Mg5VO6 (space group C2/m) by HSEsol → maximum spin magnetic moment on a single atom 2.623 μB